DFT results

Crystal, System, Method, Remark, Result
"NH₃* + F* → NH₂* + HF* reaction on the (131) facet of C54-phase TiSi₂ (Si/Ti-terminated, a < b < c)", -, harmonic transition-state theory on r²SCAN+rVV10//rev-vdW-DF2, the same calculation in rev-vdW-DF2 missed its lab check on barriers, "log10 of the site-normalized forward rate constant in s⁻¹ at unit coverages, 200 °C -6.4; log10 of the site-normalized forward rate constant in s⁻¹ at unit coverages, 300 °C -3.0; log10 of the site-normalized forward rate constant in s⁻¹ at unit coverages, 400 °C -0.6; log10 kb (s⁻¹ per site, unit coverages) at 300 °C 11.3"
surface reaction CH₃CH₂I_ads → CH₂CH₂I_ads + H_ads on Rh(111) with 6.0 × 10¹⁴ cm⁻² of preadsorbed Cl, lateral cell area: 1.01 nm², harmonic transition-state theory on RPBE//rev-vdW-DF2, -, "log10 of the forward rate constant in s⁻¹ at 200 °C -4.5; log10 of the forward rate constant in s⁻¹ at 300 °C -1.7; log10 of the forward rate constant in s⁻¹ at 400 °C 0.3; log10 kb (s⁻¹ per site, unit coverages) at 300 °C 9.1"
CH₃CH₂OH* → CH₃CH₂O* + H* on Ru(0001) already carrying 2.9 × 10¹⁴ PF₃/cm², lateral cell area: 1.02 nm², harmonic transition-state theory on RPBE//rev-vdW-DF2, -, "log10 of the forward rate constant in s⁻¹ at 200 °C 5.9; log10 of the forward rate constant in s⁻¹ at 300 °C 7.2; log10 of the forward rate constant in s⁻¹ at 400 °C 8.1; log10 kb (s⁻¹ per site, unit coverages) at 300 °C 3.3"
H₂* → 2 H* on Al/Rh-terminated RhAl(110) at 4.9 I nm⁻² precoverage, lateral cell area: 1.01 nm², harmonic transition-state theory on rev-vdW-DF2, this method missed its lab check on clean surfaces' barriers, "log10 of the forward rate constant in s⁻¹ at 200 °C 13.0; log10 of the forward rate constant in s⁻¹ at 300 °C 13.1; log10 of the forward rate constant in s⁻¹ at 400 °C 13.1; log10 kb (s⁻¹ per site, unit coverages) at 300 °C 8.7; log10(reaction probability per collision from the gas) at 300 °C, site blocking by the layer ignored -0.9"
CH₂CCC(ads) → CH₂C(ads) + C2(ads) on mixed-terminated (Co/Si) CoSi₂(110), -, harmonic transition-state theory on rev-vdW-DF2, "this method missed its lab check on barriers; the barrier may be too low, as DFT didn't follow the whole path", "log10 of the forward rate constant in s⁻¹ at 200 °C -3.9; log10 of the forward rate constant in s⁻¹ at 300 °C -0.9; log10 of the forward rate constant in s⁻¹ at 400 °C 1.3; log10 kb (s⁻¹ per site, unit coverages) at 300 °C 5.9"
the reaction Ti(CH3)Cp2* → Ti(CH3)(Cp)* + (Cp)* on N/Ti-terminated TiN(100), -, harmonic transition-state theory on rev-vdW-DF2, this method missed its lab check on barriers, "log10 of the forward rate constant in s⁻¹ at 200 °C 11.2; log10 of the forward rate constant in s⁻¹ at 300 °C 11.6; log10 of the forward rate constant in s⁻¹ at 400 °C 11.8; log10 kb (s⁻¹ per site, unit coverages) at 300 °C 9.7"
Ir(CH₂CHCH₂)(CO)₃* → Ir(CO)₃* + CH₂CHCH₂* on NH-precovered Ir(211) (7.7 NH/nm²), lateral cell area: 1.82 nm², harmonic transition-state theory on RPBE//rev-vdW-DF2, "an adsorbed state may be short-lived; it may split as it lands; the barrier may be far too high, as the path may not begin at the reactant's lowest pose; may be too fast, as any rise to the separated fragments isn't counted", log10 of the forward rate constant in s⁻¹ at 200 °C -2.4; log10 of the forward rate constant in s⁻¹ at 300 °C 0.2; log10 of the forward rate constant in s⁻¹ at 400 °C 2.1
"conversion of surface-bound cyclo[CCHCH₂CH₂CHCHCH₂CH] to cyclo[CCH₂CH₂CHCCHCH₂CH] by O adatoms, with OH* as co-product, on Pt(111)", -, harmonic transition-state theory on optB88-vdW//rev-vdW-DF2, the same calculation in rev-vdW-DF2 missed its lab check on barriers, "log10 of the site-normalized forward rate constant in s⁻¹ at unit coverages, 200 °C 0.0; log10 of the site-normalized forward rate constant in s⁻¹ at unit coverages, 300 °C 2.3; log10 of the site-normalized forward rate constant in s⁻¹ at unit coverages, 400 °C 3.9; log10 kb (s⁻¹ per site, unit coverages) at 300 °C 0.3"
reaction Al(N(CH3)2)3* → Al(N(CH3)2)2* + N(CH3)2* on Al-terminated RuAl(100) precovered with 14.9 Al per nm², lateral cell area: 1.61 nm², harmonic transition-state theory on RPBE//rev-vdW-DF2, "the surface itself rearranges; the layer is metastable; may be too fast, as any rise to the separated fragments isn't counted", log10 of the forward rate constant in s⁻¹ at 200 °C 4.8; log10 of the forward rate constant in s⁻¹ at 300 °C 6.3; log10 of the forward rate constant in s⁻¹ at 400 °C 7.4
the reaction PH2* → PH* + H* on Al/Cu-terminated η2-CuAl(001) (axes b < c < a), -, harmonic transition-state theory on optB88-vdW//rev-vdW-DF2, the same calculation in rev-vdW-DF2 missed its lab check on barriers, "log10 of the forward rate constant in s⁻¹ at 200 °C 4.3; log10 of the forward rate constant in s⁻¹ at 300 °C 5.9; log10 of the forward rate constant in s⁻¹ at 400 °C 6.9; log10 kb (s⁻¹ per site, unit coverages) at 300 °C 4.7"
reaction MoCp(CO)2(NO)* → MoCp(CO)2* + NO* on Mo(110) precovered with 9.1 CO per nm², lateral cell area: 1.75 nm², harmonic transition-state theory on r²SCAN+rVV10//rev-vdW-DF2, "the same calculation in rev-vdW-DF2 missed its lab check on clean surfaces' barriers; an adsorbed state may be short-lived; the barrier may be too high, as the path starts above the reactants' lowest state; the saddle has no imaginary mode on a rigid slab; a lower path, on which other bonds change too, may exist; may be too fast, as any rise to the separated fragments isn't counted", log10 of the forward rate constant in s⁻¹ at 200 °C -5.0; log10 of the forward rate constant in s⁻¹ at 300 °C -1.7; log10 of the forward rate constant in s⁻¹ at 400 °C 0.6
the reaction Ni(tmeda)Cl2* → Ni(tmeda)Cl* + Cl* on Ni/Si-terminated NiSi(111) precovered with 2.6 N(CH3)2 per nm², "1.54 nm² cell, tmeda: tetramethylethylenediamine", harmonic transition-state theory on r²SCAN+rVV10//rev-vdW-DF2, "the same calculation in rev-vdW-DF2 missed its lab check on clean surfaces' barriers; an adsorbed state may be short-lived; the barrier may be too high, as the path starts above the reactants' lowest state; may be too fast, as any rise to the separated fragments isn't counted; may be bound too weakly, as this method favours another spin", log10 of the forward rate constant in s⁻¹ at 200 °C 10.0; log10 of the forward rate constant in s⁻¹ at 300 °C 10.5; log10 of the forward rate constant in s⁻¹ at 400 °C 10.8